Crystal; Space group; System; Method; Remark; Result
Ta3Nb2VC6(010) slab; C2/m, no. 12; t_film = 4.7 Å; HSE06; -; calculated E_gap 0.0 eV
Rh4CuAl3; Pmmm, no. 47; -; BEEF-vdW; -; density of states N(E) averaged over approximately EF ± 0.4 eV 0.406 states/eV per atom
HfZrCoNi; Amm2, no. 38; -; mBEEF; -; "density of states N(E) averaged over approximately EF ± 0.2 eV 0.804 states/eV per atom; average Fermi velocity 2.891 10⁵ m/s"
V4FeCo3Pt2Ni6; C2, no. 5; -; PBEsol; -; "average distance from Fe to its 12 nearest neighbors 2.525 angstrom; average distance from Co to its 12 nearest neighbors 2.519 angstrom"
Zr6Fe7(10-11) slab; R-3m, no. 166; t_film = 4.2 Å; r2SCAN; -; magnetization M 0.9 μ_B/atom
NaYSSe; R3m; (11-20) surface, 4.0 Å film; HISS; doubtful: it includes the strain energy of another functional's geometry; E_surf 0.7 J m-2
V2CoNi2Si4(11-20) slab; P3m1, no. 156; t_film = 5.6 Å; PBEsol; -; WF 4.5 eV
RbCrCl3; C2/c; (110) surface, 12.0 Å film; HSEsol; "not the ground state; doubtful: it includes the strain energy of another functional's geometry"; E_surf 0.1 J m-2
ScRu2Bi; Fm-3m; (110) surface, 4.5 Å film; PBEsol+DMFT; -; "maximum long-time d-shell magnetic moment in the paramagnetic phase 0.194 μB; maximum short-time (τ = 0) d-shell moment 1.499 μB; m*/m_band 1.227"
silver sulfite(001) slab; P21/c, no. 14; t_film = 14.1 Å; HSE12; -; ionisation energy 6.9 eV
Cs2NaNbOF5; I4mm, no. 107; neutral F monovacancy (next to 1 Na and 1 Nb), supercell of 30 atoms; r2SCAN; doubtful: the average over energy may be far from the value at the Fermi level itself, and can even change the other way; density of states N(E) averaged over approximately EF ± 0.4 eV 0.314 states/eV per atom
Cs2AgAuCl2Br4(100) slab; I4/mmm, no. 139; t_film = 3.8 Å; HSEsol; -; calculated E_gap 2.2 eV
Mn3Fe4Co; Pmm2; -; MACE-MPA-0 (machine-learned potential); -; bulk modulus B 149 GPa
Hf2V3Co; R-3m, no. 166; neutral Co monovacancy, 24-atom supercell, referenced to the pure elements; PBEsol; -; formation enthalpy 3.9 eV
cadmium indate; I41/amd, no. 141; Ge atom occupying a Cd lattice site, substituted fraction x = 1/4; DD-r²SCANH; -; calculated gap between the highest occupied and lowest unoccupied levels 1.709 eV
MgZnSn3O8; Cm, no. 8; neutral Sn monovacancy (site 2 of 2), supercell of 26 atoms; PBEsol; -; "total magnetic moment per cell 4 μB; maximum site-projected spin moment 0.764 μB"